CuZn2AlTe4 (space group I-42m, no. 121), Zn-site Li (LiZn) / the study of a defect (r2SCAN+rVV10, against HSE06's band edges) / dopant's formation energy in mid-gap: -0.27 eV
PbCd3Si2O9 (space group P21/c), Na on Cd's site / the study of a defect (r2SCAN, against HSE06's band edges, with one trapped carrier's self-interaction removed) / dopant's formation energy in mid-gap: 1.04 eV